Simulation summary

1. triclinic NbV$_{2}$O$_{6}$ in P1, No. 1, for T = 300 K: r2SCAN+U cubic-to-harmonic force ratio in percent at classical thermal displacements 14, percentage contribution of four-phonon processes to the scattering of heat-carrying phonons 3, percentage of lattice thermal conductivity from wave-like tunnelling 4
2. cubic Ba$_{2}$ScIrO$_{6}$ in Fm$\bar{3}$m, No. 225: DFT-r2SCAN per-axis rms displacement of Ba atoms from equilibrium at 0 K 0.035 angstrom, per-axis rms displacement of Sc atoms from equilibrium at 0 K 0.040 angstrom, per-axis rms displacement of Ir atoms from equilibrium at 0 K 0.024 angstrom, per-axis rms displacement of O atoms from equilibrium at 0 K 0.057 angstrom